Computed values

Q: What does r2SCAN+rVV10 give for monoclinic C4H12AgNS5 [Cc]?
A: The electron effective mass along the c axis is 0.76 m_e, the conduction-band effective mass along b is 25 m_e and the effective electron mass along a* is 40 m_e.

Task: estimate the r²SCAN result for rhombohedral Mg2O6ScTa [R3].
Answer: me* (∥ ab) 2.7 m_e and electron effective mass along the c axis 3.6 m_e

Q: What does r²SCAN give for BaSr2ZnO4 [Cmcm]?
A: The me* along a is 0.38 m_e, the electron effective mass along the c axis is 0.43 m_e and the conduction-band effective mass along b is 0.67 m_e.

Task: estimate the r²SCAN result for monoclinic AuCd2Na3O6 [C2/m].
Answer: conduction-band effective mass at 6° from [101] 1.0 m_e, conduction-band effective mass along b 3.1 m_e and conduction-band effective mass at 6° from [10−1] 5.4 m_e

Q: What does r²SCAN give for tetragonal O2Zr [P4/n]?
A: The me* (∥ ab) is 1.8 m_e and the electron effective mass along the c axis is 0.93 m_e.

Task: estimate the r²SCAN result for monoclinic LiO6Pu2Rb3 [C2/m].
Answer: me* along a 4.5 m_e

Q: What does r2SCAN+rVV10 give for CaPTe3 [P21/c]?
A: The conduction-band effective mass along b is 0.67 m_e, the conduction-band effective mass at 25° from [101] is 0.69 m_e and the conduction-band effective mass at 8° from [10−1] is 1.8 m_e.

Q: What does r²SCAN give for CaSF [I4/mmm]?
A: The me* (∥ ab) is 1.3 m_e and the electron effective mass along the c axis is 1.2 m_e.

Task: estimate the r²SCAN result for monoclinic Ba2CuF14Sn2 [C2/c].
Answer: conduction-band effective mass along b 8.2 m_e

Task: estimate the r2SCAN+U result for triclinic Fr6NiO8Si2 [P-1].
Answer: conduction-band effective mass at 5° from [1−1−1] 1.1 m_e, conduction-band effective mass at 11° from [1−11] 1.2 m_e and conduction-band effective mass at 14° from [110] 1.3 m_e

Q: What does r2SCAN+rVV10 give for rhombohedral AgBiSe2 [R-3m]?
A: The me* (∥ ab) is 0.21 m_e and the electron effective mass along the c axis is 0.42 m_e.

Q: What does r2SCAN+rVV10 give for C14H16N10O8S2 [P-1]?
A: The conduction-band effective mass at 7° from [101] is 2.4 m_e, the conduction-band effective mass at 20° from [10−1] is 7.4 m_e and the conduction-band effective mass 6° off the ac-plane normal is 9.3 m_e.

Task: estimate the r2SCAN+U result for triclinic CoO12V5 [P1].
Answer: me* at 16° from a 3.3 m_e, conduction-band effective mass at 18° from [1−1−1] 8.5 m_e and conduction-band effective mass at 17° from [01−1] 13 m_e

Q: What does r2SCAN+U give for trigonal AsCoO6Sr [P312]?
A: The me* (∥ ab) is 5.0 m_e and the electron effective mass along the c axis is 6.9 m_e.

Q: What does r²SCAN give for orthorhombic Ho2O6U [Immm]?
A: The me* along a is 1.3 m_e and the conduction-band effective mass along b is 23 m_e.

Q: What does r²SCAN give for monoclinic GeO4Sr2 [P2_1/m]?
A: The conduction-band effective mass along b is 0.41 m_e, the me* at 8° from a is 0.45 m_e and the electron effective mass along a direction 8° from the reciprocal axis c* is 0.47 m_e.

Task: estimate the r²SCAN result for NaIF4 [I4/mcm].
Answer: me* (∥ ab) 1.4 m_e and electron effective mass along the c axis 1.1 m_e

Task: estimate the r²SCAN result for orthorhombic F4K2ORu [Pbam].
Answer: electron effective mass along the c axis 0.22 m_e

Task: estimate the r2SCAN+rVV10 result for trigonal AgSe2Y [P3m1].
Answer: me* (∥ ab) 0.70 m_e and electron effective mass along the c axis 1.8 m_e

Task: estimate the r2SCAN+rVV10 result for monoclinic BrCl2LiSr [P2_1/m].
Answer: conduction-band effective mass along b 0.40 m_e, effective electron mass along c* 0.42 m_e and me* along a 0.43 m_e

Q: What does r2SCAN+rVV10 give for triclinic PS2ScSe2 [P-1]?
A: The me* at 11° from a is 0.62 m_e, the conduction-band effective mass 7° off the ac-plane normal is 0.94 m_e and the electron effective mass along a direction 10° from the reciprocal axis c* is 7.1 m_e.

Task: estimate the r2SCAN+rVV10 result for triclinic NH4(C2HO4)(C2H2O4)·2H2O [P-1].
Answer: conduction-band effective mass along b 2.2 m_e and me* at 5° from a 46 m_e

Task: estimate the r2SCAN+rVV10 result for triclinic C16H16N4O6S2 [P-1].
Answer: conduction-band effective mass at 2° to the b direction 2.1 m_e and me* at 4° from a 12 m_e

Task: estimate the r²SCAN result for monoclinic Na2O3Zn2 [P2_1/c].
Answer: conduction-band effective mass along b 0.27 m_e, me* along [10−1] 0.29 m_e and conduction-band effective mass at 2° from [101] 0.31 m_e

Task: estimate the r²SCAN result for Pr2O2BrCl [P4mm].
Answer: me* (∥ ab) 0.44 m_e and electron effective mass along the c axis 0.80 m_e

Q: What does r2SCAN+rVV10 give for orthorhombic B2Se6Sr [Cmc2_1]?
A: The electron effective mass along the c axis is 0.71 m_e, the me* along a is 0.91 m_e and the conduction-band effective mass along b is 2.8 m_e.

Q: What does r2SCAN+rVV10 give for monoclinic C3H12Li2N6O7S [C2/c]?
A: The conduction-band effective mass at 19° from [10−1] is 1.4 m_e, the conduction-band effective mass along b is 1.5 m_e and the conduction-band effective mass at 25° from [101] is 4.7 m_e.

Q: What does r2SCAN+rVV10 give for triclinic C18H24N4O8S2 [P-1]?
A: The conduction-band effective mass at 7° to the b direction is 20 m_e.

Task: estimate the r2SCAN+rVV10 result for rhombohedral At3CsGe [R3m].
Answer: me* (∥ ab) 0.32 m_e and electron effective mass along the c axis 0.14 m_e

Task: estimate the r2SCAN+rVV10 result for tetragonal I2NdNpO2 [P4mm].
Answer: me* (∥ ab) 6.3 m_e and electron effective mass along the c axis 4.3 m_e

Q: What does r2SCAN+rVV10 give for monoclinic F4HgLiTl [P2_1/m]?
A: The electron mass 13° off the c-axis is 0.55 m_e, the conduction-band effective mass along b is 0.92 m_e and the conduction-band effective mass 13° off the bc-plane normal is 0.97 m_e.

Task: estimate the r²SCAN result for monoclinic As2Co [P2_1/c].
Answer: electron effective mass along the c axis 0.57 m_e, effective electron mass along a* 0.90 m_e and conduction-band effective mass along b 2.0 m_e